First-principles data

## the gas-phase reaction Pt(thd)2 → Pt(thd) + thd, thd: 2,2,6,6-tetramethyl-3,5-heptanedionato
PBE0-D3(BJ) results
d(Pt-O) to the leaving ligand in the reactant: 1.971 angstrom
total Wiberg-Mayer bond order to the leaving ligand: 0.88
Bader charge of the leaving ligand in the reactant: -0.51 e
non-ZPE-corrected dissociation energy to fragments in their unrelaxed geometries: 554 kJ mol⁻¹